Simulation summary

Formula, Space group, Case, Theory, Remark, Result, experimental value
PBr3, Pnma, -, r2SCAN+D4, -, density ρ 3.42 g/cm3; formation energy with respect to competing phases -55 meV/atom, density 3.47 g/cm³ (from unit cell)
Ag4ZrS4, P-43m, -, HSEsol, -, computed band gap 1.49 eV, -
monoclinic potassium sodium chromium oxide K3NaCr2O10, "C2/m, no. 12", nonmagnetic calculation, PBE, -, formation energy from the elements -1.61 eV atom⁻¹, -
orthorhombic Y-Ga compound YGa, "Cmcm, no. 63", -, r2SCAN, -, maximum on-site magnetic moment 0.10 μ_B; net magnetization 0.06 T; magnitude of the spin polarisation of the Fermi-level density of states 42 %; E(lowest non-FM order) − E(FM) 11 meV per magnetic atom, -
tetragonal lithium manganese nickel phosphide Li3Mn2NiP3, "P4/nmm, no. 129", -, r2SCAN, -, mean atomic volume 15.4 Å3/atom, -
rhombohedral thallium niobium molybdenum fluoride TlNb2MoF6, "R-3m, no. 166", -, r2SCAN+U, the magnetic order is undecided, maximum on-site magnetic moment 3.77 μ_B; net magnetization 0.01 T; magnitude of the spin polarisation of the Fermi-level density of states 3 %, -
tetragonal Cr-Zn-Al compound CrZnAl2, "I4/mmm, no. 139", -, r2SCAN, -, B_0 93 GPa, -
hexagonal Mn3Fe3Si2P, "P-62m, no. 189", transition: Curie, "PBE linear response, mean field", -, mean-field Curie temperature from linear-response theory 1414 K, -
triclinic cobalt manganese fluoride CoMnF6, "P-1, no. 2", -, r2SCAN+U, -, computed band gap 1.11 eV, -
tetragonal thorium hafnium oxide Th3HfO8, "I-42m, no. 121", -, r2SCAN, -, formation energy from the elements -4.03 eV atom⁻¹, -
trigonal potassium silver gold sulfide KAgAu2S2, "P-3m1, no. 164", -, r2SCAN, -, density ρ 6.20 g/cm3; formation energy with respect to competing phases 33 meV/atom; cohesive energy per atom 3.23 eV atom⁻¹, -
orthorhombic rubidium potassium manganese fluoride RbK3Mn3F11, "Amm2, no. 38", -, r2SCAN+U, -, formation energy from the elements -2.98 eV atom⁻¹, -